compound & case & method & remark & result \\
\hline
a 4-atom Zn cluster on Ag(111) & lowest form found, unreacted with the surface & r2SCAN+rVV10 & this method missed its lab check & binding energy per atom against isolated adatoms (positive if bound) 0.21 eV; energy to detach one atom as an isolated adatom 0.23 eV; energy per atom relative to the bulk metal 0.40 eV; binding energy per atom against free atoms (positive if bound) 1.29 eV; energy to split into adsorbed clusters of 2 and 2 atoms 0.55 eV \\
Mo6 adsorbed on single-layer 1T-SnS2 & lowest-energy isomer identified, without surface reaction & r2SCAN+rVV10 & this method missed its lab check; rests on an intact structure that is metastable against reacting with the surface & binding energy per atom against isolated adatoms (positive if bound) -0.39 eV \\
Cu(100)-supported Nb4 cluster & lowest-energy isomer identified, without surface reaction & RPBE & the same calculation in r2SCAN+rVV10 missed its lab check & binding energy per atom against isolated adatoms (positive if bound) 1.86 eV; energy to detach one atom as an isolated adatom 2.83 eV; energy per atom relative to the bulk metal 1.31 eV; binding energy per atom against free atoms (positive if bound) 5.08 eV; energy to split into adsorbed clusters of 2 and 2 atoms 2.28 eV \\
2-atom manganese nucleus on the clean GaN(10-10) surface & lowest-energy isomer identified, without surface reaction & HSE06+D3(BJ)//r2SCAN+rVV10 & the same calculation in r2SCAN+rVV10 missed its lab check; the intact adatom is only metastable & binding energy per atom against isolated adatoms (positive if bound) -0.01 eV; energy to detach one atom as an isolated adatom -0.02 eV \\
a 3-atom Mn cluster on Si(100)-(2×1), with one H on each dimer atom & lowest form found, including any reaction with the surface & rev-vdW-DF2 & the same calculation in r2SCAN+rVV10 missed its lab check; an atom lies within the surface; includes the cost of raising sunken adatoms to the surface; it reacts with the surface, and a lower structure may well be missing & binding energy per atom against isolated adatoms (positive if bound) 0.37 eV \\
Pt_2 on F-terminated TiN(111), F filling every site of the next N layer & putative ground state, reactive adsorption included & RPBE & the same calculation in r2SCAN+rVV10 missed its lab check; may include a change of the surface itself; it reacts with the surface, and a lower structure may well be missing; an idealized termination & binding energy per atom against isolated adatoms (positive if bound) 1.39 eV \\
Ir(111)-supported Fe3 cluster & lowest-energy isomer identified, without surface reaction & r2SCAN+rVV10 & this method missed its lab check & binding energy per atom against isolated adatoms (positive if bound) 0.07 eV; energy to detach one atom as an isolated adatom 0.20 eV; energy per atom relative to the bulk metal 0.30 eV; binding energy per atom against free atoms (positive if bound) 4.58 eV \\
2-atom rhenium cluster supported on β-Si3N4(10-10) bearing 4.5 NH2 and 4.5 NH per square nanometre & lowest-energy isomer identified, without surface reaction & rev-vdW-DF2 & the same calculation in r2SCAN+rVV10 missed its lab check; may include a change of the surface itself & binding energy per atom against isolated adatoms (positive if bound) 2.49 eV; energy to detach one atom as an isolated adatom 4.98 eV; energy per atom relative to the bulk metal 5.01 eV; binding energy per atom against free atoms (positive if bound) 3.07 eV \\
6-atom Bi nanocluster on adsorbate-free beta-Mo2N(001) & lowest-energy isomer identified, without surface reaction & r2SCAN+rVV10 & this method missed its lab check; a larger cell may hold a lower, longer shape; the slab's magnetism may be an artefact & binding energy per atom against isolated adatoms (positive if bound) -0.40 eV; energy to detach one atom as an isolated adatom -0.33 eV; binding energy per atom against free atoms (positive if bound) 3.78 eV; energy to split into adsorbed clusters of 4 and 2 atoms 0.74 eV; energy to split into adsorbed clusters of 3 and 3 atoms 0.46 eV \\
Sb_2 cluster on the clean wurtzite ZnO(10-10) surface & lowest-energy isomer identified, without surface reaction & HSE06+D3(BJ)//r2SCAN+rVV10 & the same calculation in r2SCAN+rVV10 missed its lab check & binding energy per atom against isolated adatoms (positive if bound) 0.82 eV; energy to detach one atom as an isolated adatom 1.64 eV; binding energy per atom against free atoms (positive if bound) 2.69 eV \\
a 3-atom Nb cluster on bare ZrN(100) & lowest form found, unreacted with the surface & RPBE & the same calculation in r2SCAN+rVV10 missed its lab check & binding energy per atom against isolated adatoms (positive if bound) 1.11 eV; energy to detach one atom as an isolated adatom 1.27 eV; energy per atom relative to the bulk metal 1.86 eV; binding energy per atom against free atoms (positive if bound) 4.53 eV \\
Pt(111)-supported Fe6 cluster & lowest-energy isomer identified, without surface reaction & RPBE & the same calculation in r2SCAN+rVV10 missed its lab check & binding energy per atom against isolated adatoms (positive if bound) 0.00 eV; energy to detach one atom as an isolated adatom 0.05 eV; energy per atom relative to the bulk metal 0.37 eV; binding energy per atom against free atoms (positive if bound) 3.90 eV; energy to split into adsorbed clusters of 4 and 2 atoms 0.25 eV; energy to split into adsorbed clusters of 3 and 3 atoms 0.24 eV \\
Fe_6 cluster supported on bare rutile TiO2(110) & lowest-energy isomer identified, without surface reaction & DFT (PBEsol) & the same calculation in r2SCAN+rVV10 missed its lab check; depends on the slab's thickness & binding energy per atom against isolated adatoms (positive if bound) 0.66 eV; energy to detach one atom as an isolated adatom 1.19 eV; energy per atom relative to the bulk metal 1.64 eV; binding energy per atom against free atoms (positive if bound) 4.02 eV; energy to split into adsorbed clusters of 4 and 2 atoms 1.77 eV; energy to split into adsorbed clusters of 3 and 3 atoms 1.98 eV \\
3-atom tantalum nucleus on the clean RuAl(110) surface & lowest-energy isomer identified, without surface reaction & DFT (PBEsol) & the same calculation in r2SCAN+rVV10 missed its lab check & binding energy per atom against isolated adatoms (positive if bound) -0.15 eV; energy to detach one atom as an isolated adatom 0.11 eV; energy per atom relative to the bulk metal 0.83 eV; binding energy per atom against free atoms (positive if bound) 8.10 eV \\
Mg_3 on Ru(0001)-(2×2)-O (0.25 ML, hcp sites) & lowest-energy isomer identified, without surface reaction & DFT (PBEsol) & the same calculation in r2SCAN+rVV10 missed its lab check; rests on an intact structure that is metastable against reacting with the surface & binding energy per atom against isolated adatoms (positive if bound) -0.04 eV; energy to detach one atom as an isolated adatom -0.16 eV; energy per atom relative to the bulk metal -0.61 eV; binding energy per atom against free atoms (positive if bound) 2.32 eV \\
6-atom manganese nucleus on the clean InP(110) surface & lowest-energy isomer identified, without surface reaction & r2SCAN+rVV10 & this method missed its lab check; the intact adatom is only metastable; a larger cell may hold a lower, longer shape; rests on an intact structure that is metastable against reacting with the surface; the flat form isn't level & binding energy per atom against isolated adatoms (positive if bound) 0.22 eV \\
a 6-atom Mo cluster on bare monoclinic WO3(001) & lowest form found, unreacted with the surface & DFT (PBEsol) & the same calculation in r2SCAN+rVV10 missed its lab check; an atom lies within the surface; includes the cost of raising sunken adatoms to the surface; rests on an intact structure that is metastable against reacting with the surface & binding energy per atom against isolated adatoms (positive if bound) -0.43 eV; energy to detach one atom as an isolated adatom -0.26 eV \\
Re_2 supported on hydroxylated α-Al2O3 (0001) with 15.3 bridging OH/nm² & lowest-energy isomer identified, without surface reaction & HSE06+D3(BJ)//r2SCAN+rVV10 & the same calculation in r2SCAN+rVV10 missed its lab check & binding energy per atom against isolated adatoms (positive if bound) 1.26 eV; energy to detach one atom as an isolated adatom 2.51 eV; binding energy per atom against free atoms (positive if bound) 2.07 eV \\
Ti2/4H-SiC(0001):H (one H on each top-layer Si) & putative ground state, reactive adsorption included & rev-vdW-DF2 & the same calculation in r2SCAN+rVV10 missed its lab check; it reacts with the surface, and a lower structure may well be missing & binding energy per atom against isolated adatoms (positive if bound) 1.18 eV \\
2-atom Cu cluster on bare C54 TiSi2, (001) face & putative ground state, reactive adsorption included & DFT (PBEsol) & the same calculation in r2SCAN+rVV10 missed its lab check; may include a change of the surface itself; it reacts with the surface, and a lower structure may well be missing; the thin slab distorts; the surface is metastable, as it has a lower form & binding energy per atom against isolated adatoms (positive if bound) 0.26 eV \\
Rh cluster (n = 6) deposited on α-cristobalite SiO2(101) with 4.9 Q³ (single) silanols per nm² & lowest-energy isomer identified, without surface reaction & DFT (PBEsol) & the same calculation in r2SCAN+rVV10 missed its lab check; may include a change of the surface itself; the intact adatom is only metastable & binding energy per atom against isolated adatoms (positive if bound) 2.07 eV \\
Al6 adsorbed on single-layer 1T-HfS2 & lowest-energy isomer identified, without surface reaction & r2SCAN+rVV10 & this method missed its lab check; a larger cell may hold a lower, longer shape & binding energy per atom against isolated adatoms (positive if bound) 0.15 eV; energy to detach one atom as an isolated adatom 0.49 eV; energy per atom relative to the bulk metal 1.21 eV; binding energy per atom against free atoms (positive if bound) 2.53 eV; energy to split into adsorbed clusters of 4 and 2 atoms 0.65 eV; energy to split into adsorbed clusters of 3 and 3 atoms 0.68 eV \\
6-atom bismuth nucleus on the clean MgO(100) surface & lowest-energy isomer identified, without surface reaction & HSE06+D3(BJ)//r2SCAN+rVV10 & the same calculation in r2SCAN+rVV10 missed its lab check & binding energy per atom against isolated adatoms (positive if bound) 1.70 eV; binding energy per atom against free atoms (positive if bound) 2.39 eV; energy to split into adsorbed clusters of 4 and 2 atoms 1.22 eV \\
a 3-atom Nb cluster on monolayer WS2 & lowest form found, unreacted with the surface & r2SCAN+rVV10 & this method missed its lab check; the intact adatom is only metastable & binding energy per atom against isolated adatoms (positive if bound) 1.70 eV; energy to detach one atom as an isolated adatom 3.04 eV \\